formula, system, theory, remark, Arrhenius activation energy of the reaction from the adsorbed state (250 °C) [eV], log10 of the prefactor of the reaction from the adsorbed state in s⁻¹ (250 °C), log10 of the rate constant of the reaction from the adsorbed state in s⁻¹ (250 °C), log10 of the reverse rate constant in s⁻¹ (250 °C), log10 of the reaction probability per collision (250 °C)
amorphous SiO2 with 4.1 OH per nm², "reaction [C2H3O2]* + CoCp(CO)2 → [C2H3O2]Co(C5H5)(CO)* + CO (CoCp(CO)2 = dicarbonyl(cyclopentadienyl)cobalt) at a full inhibitor layer of acetic acid (bound by AcOH + OH* → C2H3O2* + H2O; 3.4 per nm²), 1.45 nm² cell, gas at 10 Pa", transition-state theory on r²SCAN+rVV10, not checked against measurements; an unconfirmed saddle; one patch of a glass that a learned potential made; the slab has a lower form; with estimated vibrations, 1.86, 12.8, -5.2, 12.3, -17.8